Relaxed structures from a DFT study of an O vacancy near the interface of HfO2/SiO2 on Si(001) (model 2)

They can include metastable forms and reference structures, such as a clean host or a free molecule. Learned potentials proposed many of the starting structures, and made any amorphous part.

A periodic cell (H4Hf33O129Si122), relaxed in r2SCAN:
288
Lattice="10.8885 0 0 0 10.8885 0 -0.2638 -0.329 39.0348" pbc="T T T"
O 7.952 7.999 0.175
O 2.669 2.59 0.345
O 2.737 8.066 0.252
Si 9.029 9.184 0.539
Si 7.382 1.646 0.619
Si 1.647 6.892 0.598
Si 6.837 6.893 0.649
Si 1.582 1.434 0.728
Si 8.991 3.454 0.714
Si 3.84 9.192 0.727
Si 3.744 3.728 0.8
Si 10.776 8.031 1.728
Si 5.473 2.532 1.831
Si 8.028 5.252 1.888
Si 10.779 2.538 1.954
Si 2.675 10.734 2.03
Si 8.097 10.767 2.023
Si 2.616 5.318 2.076
Si 5.369 8.038 2.064
Si 9.46 6.647 3.191
Si 4.099 1.214 3.297
Si 1.206 3.946 3.345
Si 6.699 3.926 3.305
Si 1.22 9.347 3.254
Si 9.521 1.154 3.379
Si 4.026 6.639 3.397
Si 6.701 9.442 3.382
Si 2.668 2.579 4.628
Si 8.112 8.012 4.619
Si 8.098 2.561 4.65
Si 5.369 5.257 4.718
Si 10.757 5.321 4.674
Si 2.605 8.017 4.655
Si 10.843 10.684 4.72
Si 5.35 10.762 4.751
Si 1.328 1.198 6.014
Si 9.426 3.933 6.034
Si 1.265 6.655 6.029
Si 6.749 6.651 6.013
Si 3.963 9.37 6.045
Si 6.744 1.23 6.055
Si 3.991 3.919 6.061
Si 9.448 9.345 6.051
Si 5.381 2.577 7.417
Si 10.828 2.561 7.357
Si 2.626 5.3 7.396
Si 8.078 5.294 7.399
Si 5.354 7.997 7.37
Si 10.81 7.995 7.412
Si 2.637 10.735 7.419
Si 8.084 10.73 7.397
Si 9.459 1.213 8.737
Si 1.274 3.926 8.746
Si 6.715 9.35 8.74
Si 4.02 1.2 8.75
Si 6.731 3.952 8.787
Si 9.442 6.639 8.763
Si 3.994 6.656 8.768
Si 1.27 9.366 8.775
Si 2.663 2.575 10.083
Si 8.139 2.601 10.123
Si 5.354 5.303 10.141
Si 10.785 5.269 10.113
Si 8.077 7.996 10.115
Si 5.365 10.712 10.096
Si 10.76 10.704 10.11
Si 2.641 8.023 10.15
Si 1.268 1.199 11.371
Si 6.764 1.188 11.393
Si 4.013 3.912 11.487
Si 1.231 6.636 11.463
Si 6.731 6.654 11.507
Si 9.4 9.35 11.515
Si 4.022 9.39 11.513
Si 9.474 3.956 11.565
Si 2.589 -0.101 12.772
Si 0.022 2.532 12.816
Si 5.442 2.51 12.768
Si 2.603 5.285 12.797
Si 8.037 10.755 12.846
Si 8.05 5.308 12.936
Si 10.742 7.957 12.87
Si 5.422 8.05 12.881
Si 9.492 1.197 14.126
Si 3.969 1.268 14.105
Si 4.003 6.64 14.106
Si 1.261 9.375 14.107
Si 1.369 3.866 14.241
Si 6.724 3.826 14.251
Si 6.667 9.499 14.334
Si 9.345 6.704 14.374
Si 4.957 4.912 15.333
Si 3.386 3.133 15.443
Si 10.537 4.94 15.396
Si 2.807 8.183 15.382
Si 10.651 10.554 15.453
Si 8.373 2.67 15.553
Si 4.875 10.558 15.558
Si 8.281 8.479 15.711
O 9.42 3.869 15.922
O 3.871 9.31 15.921
O 9.53 9.488 16.035
H 0.415 0.304 16.63
O 0.447 5.345 16.737
O 2.086 7.48 16.661
H 5.26 5.262 16.751
O 5.049 0.416 17.008
O 8.043 1.896 16.952
O 3.789 2.728 17.014
O 7.559 8.331 17.195
Si 1.186 6.488 17.545
Si 4.642 1.7 17.928
O 0.014 7.363 18.227
Si 7.599 1.467 18.455
O 7.553 10.718 18.524
O 6.079 2.082 18.62
O 2.132 5.648 18.566
Si 7.576 9.105 18.629
O 3.884 7.458 19.115
O 3.584 1.503 19.172
O 8.899 8.626 19.44
O 4.19 9.983 19.439
O 6.334 8.525 19.53
O 8.644 2.038 19.561
Si 10.343 7.908 19.628
Si 3.069 6.202 19.743
Si 4.762 8.557 19.913
Si 3.636 0.345 20.269
O 4.179 5.181 20.279
O 0.579 8.78 20.325
O 10.466 3.814 20.591
O 9.958 6.602 20.583
Si 9.645 2.405 20.82
O 6.786 5.798 20.801
O 2.224 -0.113 20.973
O 10.728 1.157 21.007
O 2.021 6.579 20.952
Si 5.416 5.121 21.32
O 4.573 0.71 21.52
O 4.263 8.385 21.468
O 5.561 3.571 21.709
Hf 8.263 6.712 21.729
O 6.982 10.485 21.731
Hf 0.251 5.253 21.847
Hf 1.953 8.525 21.761
Si 1.01 0.556 21.94
O 8.775 2.455 22.199
O 9.117 8.653 22.242
Si 5.697 0.239 22.538
O 6.833 7.976 22.666
Si 7.718 9.377 22.676
O 0.67 10.033 22.718
O 9.202 5.451 22.843
O 5.079 5.775 22.827
O 1.659 1.6 22.94
O 0.57 7.378 23.01
O 0.005 3.727 23.088
O 2.049 5.038 23.157
O 6.1 1.506 23.48
Hf 5.405 3.527 23.648
Hf 4.928 7.729 23.65
O 2.924 8.213 23.568
O 5.406 10.002 23.705
Hf 9.122 3.339 23.94
Hf 1.634 3.207 24.144
Hf 10.366 8.885 24.063
O 8.166 10.084 24.064
O 3.688 2.774 24.334
O 7.203 3.994 24.296
Hf 1.958 6.578 24.504
O 8.948 7.74 25
Hf 6.701 0.376 25.237
O -0.111 2.424 25.231
O 3.818 6.542 25.202
O 8.276 1.863 25.28
O 6.155 7.49 25.304
O 0.639 5.24 25.368
O 0.093 10.273 25.439
O 0.657 7.845 25.662
O 5.217 4.334 25.88
O 9.096 4.483 25.94
Hf 9.959 6.341 26.134
O 5.841 1.919 26.178
O 2.067 3.377 26.16
Hf 9.815 0.837 26.296
Hf 7.176 3.58 26.415
O 5.726 9.994 26.44
Hf 3.91 2.669 26.451
Hf 7.482 8.543 26.485
O 8.223 10.472 26.55
Hf 5.165 6.248 26.771
Hf 0.239 3.712 27.042
O 3.286 0.876 27.183
Hf 1.22 9.449 27.177
O 3.091 8.722 27.308
O 8.954 7.538 27.503
O 6.846 5.206 27.556
O 9.734 2.329 27.694
O 0.042 0.041 27.904
O -0.161 5.562 27.885
O 6.238 7.734 27.865
Hf 4.523 10.063 28.133
O 7.262 2.775 28.326
O 3.814 6.113 28.255
O 3.844 3.373 28.355
O 1.131 2.676 28.518
O 0.769 8.068 28.549
O 6.47 10.05 29.079
Hf 2.83 1.69 29.178
O 2.387 10.271 29.205
O 4.673 0.847 29.301
Hf 9.934 7.108 29.301
Hf 2.735 7.616 29.274
Hf 10.483 1.366 29.453
Hf 7.154 4.465 29.548
O 8.618 0.687 29.645
Hf 6.63 1.229 29.551
O 4.43 8.572 29.669
O 8.861 5.428 29.772
Hf 6.376 8.063 29.919
Hf 4.085 4.652 30.011
O 5.888 5.969 30.005
O 8.531 8.368 30.087
O 5.653 3.136 30.277
O 1.383 1.256 30.522
O 2.661 5.946 30.505
O 2.9 3.149 30.85
O 10.533 10.389 30.811
O 10.428 2.855 31.037
O -0.165 6.465 31.019
O 1.957 8.246 31.131
Hf 1.704 10.227 31.231
Hf 8.563 10.228 31.232
O 7.818 3.787 31.416
O 6.998 1.081 31.504
Hf 9.682 4.73 31.59
O 6.777 9.168 31.652
O 3.469 -0.116 31.909
Hf 1.324 2.708 32.027
O 4.909 4.67 32.142
Hf 6.142 2.796 32.306
Hf 1.549 6.535 32.264
O 0.779 4.589 32.471
O 5.379 7.39 32.539
O 1.137 0.711 32.937
Si 4.439 0.464 33.125
Si 4.744 5.979 33.126
Si 6.132 8.744 33.094
O 8.836 10.317 33.211
O 8.978 5.398 33.292
O 3.183 6.232 33.355
O 0.542 7.557 33.616
O 5.231 9.953 33.63
O 7.34 8.43 34.147
O 6.444 3.248 34.185
O 1.567 2.658 34.339
O 3.34 0.627 34.421
Si 1.79 0.968 34.402
O 5.627 5.748 34.45
Si 8.5 9.519 34.58
Si 9.211 5.137 34.857
O 10.177 3.82 34.993
Si -0.015 7.633 35.114
Si 6.349 4.504 35.186
O 9.869 8.901 35.22
Si 0.793 3.582 35.508
O 9.97 6.362 35.559
O 0.961 0.383 35.652
O 1.607 4.929 35.748
O 7.841 4.892 35.667
O 7.861 10.383 35.812
O 1.278 7.555 36.129
O 5.431 4.262 36.489
Si 1.907 6.184 36.748
O 0.757 2.662 36.835
O 3.527 6.211 36.92
O 9.594 1.021 36.978
Si 0.308 1.104 36.962
Si 8.383 -0.024 37.26
Si 4.662 5.215 37.538
O 7.189 0.718 38.093
O 1.144 5.874 38.162
O 9.009 9.65 38.16
O 0.872 0.457 38.324
H 9.108 3.487 38.356
O 5.76 6.082 38.354
O 3.913 4.165 38.486
H 4.201 9.454 38.55

A periodic cell (H4Hf33O129Si122, charge +1, net moment 1 μB), relaxed in r2SCAN:
288
Lattice="10.8885 0 0 0 10.8885 0 -0.2638 -0.329 39.0348" pbc="T T T"
O 7.954 8.001 0.177
O 2.671 2.59 0.346
O 2.739 8.068 0.25
Si 9.03 9.188 0.529
Si 7.384 1.648 0.605
Si 1.651 6.893 0.586
Si 6.839 6.894 0.643
Si 1.583 1.433 0.721
Si 8.994 3.458 0.7
Si 3.843 9.195 0.715
Si 3.744 3.731 0.794
Si 10.778 8.033 1.726
Si 5.476 2.531 1.83
Si 10.778 2.542 1.949
Si 8.032 5.252 1.885
Si 2.678 10.734 2.026
Si 8.097 10.771 2.019
Si 2.615 5.322 2.075
Si 5.369 8.041 2.06
Si 9.461 6.648 3.183
Si 1.221 9.349 3.247
Si 4.101 1.215 3.289
Si 1.207 3.948 3.337
Si 6.7 3.928 3.299
Si 9.52 1.158 3.372
Si 4.026 6.643 3.391
Si 6.703 9.443 3.373
Si 2.669 2.58 4.626
Si 8.114 8.012 4.618
Si 8.098 2.564 4.65
Si 5.37 5.259 4.716
Si 10.758 5.323 4.672
Si 2.605 8.021 4.655
Si 10.842 10.686 4.717
Si 5.353 10.764 4.748
Si 1.327 1.2 6.009
Si 9.427 3.936 6.029
Si 1.264 6.657 6.024
Si 6.748 6.653 6.007
Si 9.448 9.347 6.045
Si 3.964 9.373 6.039
Si 6.744 1.232 6.051
Si 3.991 3.921 6.056
Si 5.38 2.58 7.417
Si 10.828 2.563 7.357
Si 2.626 5.301 7.396
Si 8.078 5.297 7.399
Si 5.355 7.999 7.37
Si 10.809 7.997 7.412
Si 2.636 10.737 7.418
Si 8.085 10.731 7.397
Si 4.019 1.202 8.747
Si 9.459 1.216 8.734
Si 1.273 3.928 8.742
Si 6.715 9.352 8.737
Si 6.732 3.954 8.783
Si 9.44 6.641 8.76
Si 3.993 6.658 8.764
Si 1.27 9.367 8.771
Si 2.662 2.577 10.084
Si 8.138 2.602 10.124
Si 5.354 5.305 10.141
Si 10.784 5.27 10.115
Si 8.076 7.999 10.118
Si 5.364 10.714 10.097
Si 10.761 10.706 10.111
Si 2.639 8.023 10.151
Si 1.267 1.202 11.369
Si 6.762 1.19 11.392
Si 4.013 3.916 11.484
Si 1.229 6.639 11.462
Si 6.729 6.656 11.505
Si 4.021 9.392 11.51
Si 9.399 9.353 11.512
Si 9.472 3.957 11.563
Si 2.587 -0.099 12.775
Si 0.02 2.533 12.819
Si 5.441 2.514 12.771
Si 2.602 5.287 12.797
Si 8.035 10.758 12.849
Si 8.049 5.31 12.938
Si 10.741 7.96 12.872
Si 5.419 8.053 12.883
Si 9.491 1.197 14.126
Si 3.968 1.27 14.103
Si 4.002 6.64 14.106
Si 1.259 9.378 14.106
Si 1.371 3.864 14.238
Si 6.723 3.829 14.251
Si 6.665 9.499 14.332
Si 9.344 6.706 14.372
Si 4.959 4.917 15.337
Si 3.389 3.136 15.447
Si 10.537 4.94 15.396
Si 2.802 8.183 15.386
Si 10.651 10.555 15.458
Si 8.371 2.668 15.557
Si 4.872 10.559 15.562
Si 8.279 8.479 15.716
O 9.42 3.868 15.915
O 3.87 9.309 15.915
O 9.529 9.488 16.03
H 0.414 0.306 16.634
O 0.451 5.343 16.731
O 2.077 7.483 16.66
H 5.263 5.27 16.753
O 5.043 0.419 17.007
O 8.036 1.895 16.951
O 3.788 2.73 17.014
O 7.555 8.331 17.194
Si 1.182 6.488 17.547
Si 4.638 1.701 17.934
O 0.004 7.356 18.224
Si 7.596 1.465 18.457
O 7.547 10.716 18.518
O 6.076 2.082 18.62
O 2.131 5.648 18.561
Si 7.572 9.105 18.631
O 3.874 7.464 19.112
O 3.577 1.504 19.17
O 8.897 8.628 19.436
O 4.195 9.988 19.438
O 6.33 8.522 19.528
O 8.643 2.035 19.558
Si 10.338 7.906 19.627
Si 3.067 6.203 19.74
Si 4.758 8.558 19.911
Si 3.632 0.346 20.269
O 4.181 5.184 20.27
O 0.578 8.777 20.319
O 10.462 3.813 20.587
O 9.952 6.602 20.584
Si 9.644 2.404 20.818
O 6.788 5.799 20.796
O 2.018 6.575 20.949
O 2.22 -0.117 20.969
O 10.726 1.157 21.006
Si 5.417 5.122 21.311
O 4.566 0.716 21.52
O 4.258 8.385 21.465
O 5.562 3.57 21.698
Hf 8.259 6.708 21.732
O 6.975 10.486 21.732
Hf 0.249 5.25 21.842
Hf 1.951 8.523 21.756
Si 1.008 0.553 21.937
O 8.77 2.454 22.195
O 9.111 8.656 22.24
Si 5.689 0.241 22.538
O 6.828 7.976 22.662
Si 7.71 9.376 22.675
O 0.666 10.029 22.713
O 9.2 5.446 22.845
O 5.078 5.773 22.821
O 1.66 1.593 22.94
O 0.565 7.375 23.008
O 0.004 3.722 23.081
O 2.046 5.036 23.155
O 6.093 1.507 23.48
Hf 5.403 3.532 23.637
Hf 4.923 7.73 23.643
O 2.919 8.209 23.564
O 5.395 10.003 23.704
Hf 9.119 3.339 23.932
Hf 1.631 3.201 24.139
Hf 10.362 8.881 24.053
O 8.153 10.076 24.069
O 3.688 2.781 24.331
O 7.199 3.994 24.293
Hf 1.956 6.574 24.498
O 8.944 7.734 24.993
Hf 6.692 0.376 25.235
O -0.117 2.422 25.227
O 3.816 6.541 25.199
O 8.27 1.863 25.279
O 6.152 7.491 25.298
O 0.636 5.238 25.367
O 0.084 10.269 25.433
O 0.654 7.844 25.661
O 5.218 4.335 25.881
O 9.095 4.477 25.94
Hf 9.954 6.338 26.127
O 5.837 1.916 26.184
O 2.059 3.37 26.157
Hf 9.81 0.836 26.289
Hf 3.909 2.677 26.443
Hf 7.175 3.572 26.407
O 5.721 9.992 26.439
Hf 7.486 8.546 26.472
O 8.218 10.475 26.551
Hf 5.167 6.25 26.759
Hf 0.233 3.711 27.033
O 3.288 0.883 27.186
Hf 1.207 9.439 27.161
O 3.083 8.734 27.305
O 8.961 7.545 27.497
O 6.853 5.206 27.55
O 9.731 2.322 27.694
O 0.036 0.035 27.902
O -0.167 5.562 27.881
O 6.25 7.733 27.858
Hf 4.518 10.076 28.126
O 3.819 6.12 28.25
O 7.265 2.773 28.324
O 3.837 3.382 28.35
O 1.123 2.684 28.52
O 0.773 8.065 28.549
O 6.473 10.061 29.078
Hf 2.827 1.7 29.169
O 2.39 10.277 29.214
O 4.667 0.855 29.307
Hf 9.941 7.102 29.29
Hf 2.739 7.619 29.266
Hf 10.485 1.369 29.445
Hf 7.157 4.478 29.522
Hf 6.621 1.233 29.555
O 8.617 0.71 29.695
O 4.433 8.579 29.659
O 8.868 5.422 29.776
Hf 6.377 8.071 29.904
Hf 4.087 4.661 30
O 5.892 5.976 29.998
O 8.534 8.365 30.085
O 5.659 3.158 30.262
O 1.384 1.261 30.52
O 2.663 5.95 30.5
O 10.546 10.365 30.803
O 2.909 3.151 30.851
O 10.431 2.862 31.038
O -0.157 6.469 31.015
O 1.967 8.248 31.131
Hf 1.704 10.223 31.214
Hf 8.579 10.207 31.224
O 7.816 3.8 31.428
O 6.938 1.093 31.52
Hf 9.699 4.74 31.591
O 6.777 9.171 31.653
O 3.488 -0.137 31.916
Hf 1.329 2.713 32.021
O 4.918 4.676 32.139
Hf 6.191 2.853 32.282
Hf 1.559 6.54 32.26
O 0.786 4.594 32.472
O 5.391 7.38 32.547
O 1.153 0.709 32.931
Si 4.747 5.975 33.132
Si 6.157 8.721 33.095
Si 4.416 0.38 33.163
O 8.847 10.316 33.203
O 8.983 5.399 33.293
O 3.187 6.233 33.358
O 0.546 7.556 33.612
O 5.244 9.916 33.666
O 7.368 8.416 34.142
O 6.44 3.238 34.189
O 1.579 2.654 34.341
O 3.336 0.601 34.443
Si 1.784 0.966 34.402
O 5.628 5.739 34.457
Si 8.518 9.518 34.573
Si 9.217 5.137 34.858
O 10.186 3.821 34.991
Si -0.007 7.632 35.111
Si 6.354 4.494 35.19
O 9.884 8.906 35.222
Si 0.801 3.582 35.505
O 0.95 0.382 35.648
O 9.975 6.364 35.56
O 1.62 4.926 35.745
O 7.847 4.884 35.667
O 7.869 10.384 35.8
O 1.287 7.554 36.125
O 5.44 4.253 36.497
Si 1.916 6.184 36.74
O 0.762 2.663 36.835
O 3.536 6.213 36.917
O 9.592 1.029 36.984
Si 0.306 1.107 36.959
Si 8.383 -0.022 37.249
Si 4.667 5.214 37.533
O 7.184 0.715 38.085
O 1.152 5.873 38.156
O 9.008 9.651 38.153
O 0.872 0.457 38.32
H 9.115 3.499 38.347
O 5.764 6.082 38.352
O 3.913 4.17 38.486
H 4.203 9.456 38.537

A periodic cell (H4Hf33O129Si122, charge +2), relaxed in r2SCAN:
288
Lattice="10.8885 0 0 0 10.8885 0 -0.2638 -0.329 39.0348" pbc="T T T"
O 2.757 7.988 0.226
O 7.989 7.965 0.192
O 2.697 2.53 0.325
Si 7.38 1.601 0.628
Si 1.667 6.82 0.609
Si 9.064 9.15 0.565
Si 1.618 1.372 0.739
Si 9 3.411 0.712
Si 6.889 6.873 0.737
Si 3.855 9.12 0.723
Si 3.774 3.66 0.809
Si 10.806 7.981 1.736
Si 5.493 2.481 1.857
Si 10.801 2.492 1.94
Si 8.065 5.203 1.923
Si 2.706 10.672 2.033
Si 8.12 10.734 2.031
Si 2.651 5.262 2.078
Si 5.388 8.012 2.099
Si 9.492 6.606 3.209
Si 4.119 1.161 3.31
Si 1.229 3.898 3.341
Si 6.72 3.883 3.324
Si 1.246 9.298 3.261
Si 9.545 1.12 3.382
Si 4.048 6.594 3.408
Si 6.725 9.416 3.402
Si 2.687 2.535 4.63
Si 8.136 7.976 4.627
Si 8.124 2.523 4.66
Si 5.39 5.217 4.73
Si 10.791 5.279 4.681
Si 2.628 7.974 4.664
Si -0.024 10.644 4.719
Si 5.376 10.729 4.771
Si 1.347 1.159 6.015
Si 9.45 3.898 6.038
Si 1.289 6.618 6.036
Si 6.77 6.617 6.016
Si 6.768 1.2 6.067
Si 4.008 3.879 6.065
Si 3.985 9.332 6.05
Si 9.469 9.312 6.055
Si -0.039 2.526 7.358
Si 5.402 2.548 7.421
Si 2.648 5.264 7.4
Si 8.101 5.262 7.399
Si 5.376 7.962 7.373
Si 10.834 7.965 7.413
Si 2.658 10.7 7.419
Si 8.107 10.698 7.401
Si 4.039 1.17 8.748
Si 9.479 1.185 8.739
Si 1.293 3.893 8.745
Si 6.735 9.32 8.738
Si 6.75 3.925 8.787
Si 4.012 6.625 8.767
Si 9.464 6.609 8.758
Si 1.289 9.34 8.777
Si 2.682 2.545 10.08
Si 8.159 2.575 10.121
Si 10.804 5.24 10.108
Si 5.371 5.276 10.138
Si 2.66 7.995 10.147
Si 8.103 7.97 10.105
Si 5.384 10.685 10.09
Si 10.782 10.682 10.113
Si 1.284 1.183 11.377
Si 6.783 1.161 11.387
Si 4.028 3.885 11.481
Si 1.247 6.612 11.456
Si 6.754 6.632 11.487
Si 9.419 9.325 11.508
Si 4.038 9.369 11.505
Si 9.493 3.932 11.562
Si 0.041 2.523 12.825
Si 5.459 2.485 12.756
Si 2.619 5.264 12.787
Si 8.061 10.734 12.838
Si 2.602 10.763 12.769
Si 8.061 5.286 12.919
Si 10.759 7.934 12.861
Si 5.453 8.035 12.854
Si 9.513 1.174 14.122
Si 3.979 1.254 14.094
Si 4.041 6.622 14.065
Si 1.272 9.351 14.105
Si 6.736 3.806 14.233
Si 1.377 3.872 14.256
Si 6.68 9.485 14.32
Si 9.346 6.687 14.355
Si 4.976 4.902 15.313
Si 2.851 8.161 15.333
Si 3.399 3.13 15.415
Si 10.524 4.936 15.399
Si 8.38 2.651 15.529
Si 4.889 10.542 15.539
Si 10.664 10.531 15.455
Si 8.289 8.465 15.694
O 9.428 3.842 15.922
O 3.894 9.29 15.914
O 9.53 9.476 16.047
H 0.425 0.273 16.639
O 2.18 7.393 16.61
H 5.272 5.25 16.735
O 0.34 5.396 16.784
O 8.035 1.889 16.944
O 5.068 0.386 17.01
O 3.805 2.723 16.993
O 7.574 8.325 17.207
Si 1.18 6.527 17.494
Si 4.644 1.685 17.892
O 0.087 7.563 18.118
Si 7.591 1.47 18.433
O 6.068 2.056 18.629
O 2.041 5.686 18.594
Si 7.569 9.112 18.614
O 7.61 10.717 18.556
O 3.567 1.491 19.132
O 3.934 7.397 19.129
O 4.104 9.943 19.441
Si 10.392 7.963 19.542
O 8.833 8.52 19.514
O 8.611 2.066 19.564
O 6.329 8.579 19.56
Si 3.032 6.192 19.735
Si 4.75 8.547 19.904
Si 3.618 0.355 20.235
O 4.076 5.108 20.298
O 0.545 8.864 20.331
O 10.051 6.61 20.424
O 10.475 3.752 20.672
O 6.674 5.896 20.659
Si 9.628 2.353 20.803
O 10.687 1.087 20.945
O 2.227 -0.078 21.01
O 2.023 6.647 20.955
Si 5.386 5.133 21.24
Hf 8.206 6.909 21.377
O 4.577 0.74 21.47
O 4.256 8.394 21.472
O 5.644 3.602 21.672
Hf 1.956 8.561 21.719
Hf 0.129 5.312 21.798
O 6.995 10.577 21.834
Si 0.969 0.569 21.916
O 8.8 2.358 22.223
O 9.077 8.77 22.29
Si 5.646 0.297 22.548
O 9.06 5.662 22.546
O 6.783 8.006 22.586
Si 7.642 9.397 22.747
O 0.675 10.065 22.748
O 5.052 5.765 22.781
O 1.504 1.707 22.898
O 0.547 7.393 22.985
O 1.973 5.047 23.124
O 10.699 3.98 23.273
O 5.978 1.563 23.529
O 2.897 8.22 23.548
Hf 5.361 3.648 23.588
Hf 4.894 7.757 23.575
O 5.309 10.045 23.697
Hf 9.003 3.245 23.947
Hf 10.364 8.852 23.992
Hf 1.497 3.262 24.132
O 7.952 9.972 24.24
O 3.609 2.961 24.307
O 7.151 4.01 24.338
Hf 1.951 6.575 24.452
O 8.951 7.705 24.988
O 10.628 2.383 25.212
O 3.816 6.542 25.165
Hf 6.55 0.387 25.268
O 8.151 1.844 25.343
O 6.122 7.555 25.276
O -0.023 10.251 25.436
O 0.704 5.233 25.454
O 0.649 7.842 25.616
O 5.192 4.398 25.925
O 9.085 4.466 25.97
Hf 9.968 6.337 26.106
O 5.735 1.957 26.231
O 1.906 3.181 26.174
Hf 9.72 0.812 26.315
Hf 3.858 2.804 26.364
Hf 7.117 3.546 26.437
Hf 7.527 8.575 26.393
O 5.608 10.037 26.475
Hf 5.176 6.351 26.718
O 8.13 10.499 26.66
Hf 0.117 3.695 27.027
Hf 1.146 9.45 27.075
O 3.053 8.828 27.203
O 3.294 1.021 27.268
O 6.87 5.264 27.507
O 8.976 7.566 27.485
O 9.618 2.284 27.754
O 0.035 0.089 27.901
O 10.685 5.563 27.892
O 6.329 7.819 27.875
Hf 4.434 10.219 28.142
O 3.786 6.268 28.198
O 3.721 3.594 28.275
O 7.133 2.788 28.417
O 0.706 8.057 28.424
O 0.956 2.821 28.639
Hf 2.801 1.977 29.105
O 6.377 10.225 29.141
Hf 9.937 7.08 29.231
Hf 2.68 7.78 29.171
O 2.373 10.107 29.159
Hf 7.128 4.605 29.437
O 4.504 0.949 29.492
Hf 10.447 1.393 29.485
O 4.418 8.638 29.63
Hf 6.47 1.315 29.8
O 8.911 5.389 29.762
Hf 4.054 4.9 29.89
O 5.863 6.101 29.928
Hf 6.362 8.231 29.902
O 8.537 8.349 30.14
O 8.516 0.859 30.161
O 5.539 3.494 30.226
O 1.478 1.291 30.48
O 2.649 6.134 30.486
O 10.635 10.379 30.603
O 2.926 3.279 30.851
O 1.622 8.257 30.963
O -0.203 6.45 31.054
Hf 1.755 10.22 31.087
O 10.473 2.807 31.166
Hf 8.812 10.105 31.294
O 7.768 3.928 31.414
Hf 9.726 4.685 31.573
O 6.837 9.539 31.716
O 6.255 1.48 31.752
Hf 1.42 2.7 32.06
Hf 1.471 6.596 32.14
O 3.46 9.887 32.078
Hf 6.078 3.336 32.234
O 4.576 5.099 32.234
O 5.93 7.388 32.3
O 0.932 4.612 32.467
O 1.281 0.613 32.831
Si 4.863 6.425 33.121
Si 6.481 8.739 33.082
O 9.176 10.35 33.235
O 9.109 5.328 33.285
O 3.537 7.498 33.326
Si 3.713 9.273 33.519
O 0.67 7.528 33.647
O 7.729 8.44 34.041
O 5.266 9.347 33.96
O 6.236 3.481 34.158
Si 1.703 0.584 34.397
O 1.769 2.381 34.379
O 5.631 6.033 34.481
O 2.835 10.264 34.521
Si 8.797 9.561 34.62
O 10.348 3.734 34.938
Si 9.348 5.047 34.852
Si 6.346 4.708 35.187
Si 0.128 7.555 35.167
O 10.088 8.867 35.297
Si 0.959 3.431 35.503
O 10.096 6.281 35.544
O 0.722 0.32 35.622
O 7.909 4.899 35.561
O 1.771 4.798 35.723
O 8.041 10.393 35.782
O 1.427 7.434 36.127
O 5.505 4.39 36.49
O 0.846 2.574 36.849
Si 1.989 6.052 36.795
Si 0.279 1.061 37.026
O 3.589 6.173 36.972
O 9.572 1.075 37.118
Si 8.402 -0.041 37.316
Si 4.716 5.202 37.636
O 7.149 0.648 38.085
O 1.171 5.76 38.162
O 9.029 9.607 38.158
O 0.924 0.374 38.315
H 9.102 3.479 38.358
O 5.79 6.064 38.447
O 3.979 4.062 38.468
H 4.213 9.374 38.538
